Calculated properties

| Formula | Symmetry | Theory | Shear modulus [GPa] | Young's modulus [GPa] |
|---|---|---|---|---|
| Zr<sub>6</sub>CoAl<sub>2</sub> | P-62m | r²SCAN | 58 | 148 |